Computed values

r2SCAN with broken-symmetry determinants run on NV⁻ center in diamond with 2.45% ¹³C under (+0.6, +0.6, 0)% strain finished: singlet–triplet gap (ES − ET) = 0.29 eV
r2SCAN broken-symmetry total energies run on negatively charged NV center with a back tin atom in cubic SiC strained by (−0.7%, −0.7%, 0%) at ¹³C and ²⁹Si abundances of 2.3% and 2.1% finished: singlet–triplet gap (ES − ET) = 0.17 eV
r2SCAN energies of spin-polarised determinants run on negatively charged NV center in cubic SiC with Sn at both a side site and a back site and strain components of +2%, +2% and 0% finished: singlet–triplet gap (ES − ET) = 0.11 eV